## (11-20) Co3Al4 surface in R3m, rhombohedral, thickness t = 5.4 Å
HISS results
density of states within about 0.2 eV of the Fermi energy: 0.201 states/eV per atom
DOS spin polarization near E_F: 24.63 %
max. atomic spin moment m_s: 1.973 μ_B

## (11-20) ordered InTe0.5Se0.5 surface in R-3m, rhombohedral, thickness t = 8.5 Å
WC results
density of states within about 0.2 eV of the Fermi energy: 0.189 states/eV per atom

## (101) MnAu4Ag surface in P4/mmm, tetragonal, thickness t = 9.4 Å
DFT-PBEsol results
remark: not the ground state; doubtful
density of states within about 0.2 eV of the Fermi energy: 0.384 states/eV per atom
DOS spin polarization near E_F: -21.85 %

## Ni6GeTe2 in I4mm, (100) surface, 3.7 Å film
DFT-r2SCAN results
density of states within about 0.2 eV of the Fermi energy: 1.092 states/eV per atom

## (11-20) BaMg2Ag4Zn surface in R-3m, rhombohedral, thickness t = 6.9 Å
DFT-r2SCAN results
density of states within about 0.2 eV of the Fermi energy: 0.497 states/eV per atom

## MgSnP, (100) surface slab, ~9 Å thick, indexed on the ordered crystal's axes, outermost Mg replaced by Cd
rVV10 results
remark: doubtful
density of states within about 0.2 eV of the Fermi energy: 0.302 states/eV per atom

## Sc3HfC2Sb2 in P3m1, trigonal
N12 results
density of states within about 0.2 eV of the Fermi energy: 0.470 states/eV per atom

## Au2Cu13 in P-1, (100) surface, 10.7 Å film
AM05 results
density of states within about 0.2 eV of the Fermi energy: 0.270 states/eV per atom

## MnAl2Ge in Cmcm, orthorhombic
DFT-HSE06 results
density of states within about 0.2 eV of the Fermi energy: 0.272 states/eV per atom
DOS spin polarization near E_F: -11.19 %
max. atomic spin moment m_s: 1.895 μ_B

## HfZrBi in I4mm, tetragonal
optB86b-vdW results
density of states within about 0.2 eV of the Fermi energy: 0.909 states/eV per atom
mean Fermi velocity ⟨v_F⟩: 2.889 10⁵ m/s

## (110) TaPd surface in P4/mmm, tetragonal, thickness t = 5.9 Å
HISS results
density of states within about 0.2 eV of the Fermi energy: 0.604 states/eV per atom

## LaPt2Ge in Pnma, (100) surface, 11.4 Å film
optB88-vdW results
density of states within about 0.2 eV of the Fermi energy: 0.557 states/eV per atom

## TaNbWRu in F-43m, cubic
TASK results
remark: doubtful
density of states within about 0.2 eV of the Fermi energy: 0.381 states/eV per atom

## (110) SrAg3Ga2 surface in C2/m, monoclinic, thickness t = 8.2 Å
DFT-HSE06 results
density of states within about 0.2 eV of the Fermi energy: 0.453 states/eV per atom

## (010) DyNiIn2 surface in Cmcm, orthorhombic, thickness t = 10.2 Å
DFT-PBEsol results
density of states within about 0.2 eV of the Fermi energy: 2.189 states/eV per atom
DOS spin polarization near E_F: -75.90 %
max. atomic spin moment m_s: 4.658 μ_B

## (100) Y3Ni2Si2 surface in Immm, orthorhombic, thickness t = 6.0 Å
r2SCAN+rVV10 results
density of states within about 0.2 eV of the Fermi energy: 0.782 states/eV per atom

## (100) Sr4Au2N surface in I4/mmm, tetragonal, thickness t = 5.1 Å
DFT-PBEsol results
density of states within about 0.2 eV of the Fermi energy: 0.757 states/eV per atom

## (100) YAuCuSi2 surface in I-4m2, tetragonal, thickness t = 6.1 Å
DFT-PBEsol results
remark: doubtful
density of states within about 0.2 eV of the Fermi energy: 0.519 states/eV per atom

## (11-20) BaSrCuGe surface in R3m, rhombohedral, thickness t = 6.5 Å
optB88-vdW results
density of states within about 0.2 eV of the Fermi energy: 0.633 states/eV per atom

## (110) HfRhNiSn surface in F-43m, cubic, thickness t = 6.7 Å
DFT-HSE06 results
density of states within about 0.2 eV of the Fermi energy: 0.459 states/eV per atom

## ZrTaC2 in Pmmn, (010) surface, 9.1 Å film
BLYP results
density of states within about 0.2 eV of the Fermi energy: 0.208 states/eV per atom

## (11-20) PtPd2Ge4 surface in R-3m, rhombohedral, thickness t = 7.9 Å
DFT-r2SCAN results
density of states within about 0.2 eV of the Fermi energy: 0.484 states/eV per atom

## MnFe2Ga in Immm, orthorhombic
DFT-HSE06 results
density of states within about 0.2 eV of the Fermi energy: 0.386 states/eV per atom
DOS spin polarization near E_F: -36.45 %
max. atomic spin moment m_s: 3.346 μ_B

## Au4Ag5In in C2/m
DFT-r2SCAN results
remark: doubtful
density of states within about 0.2 eV of the Fermi energy: 0.237 states/eV per atom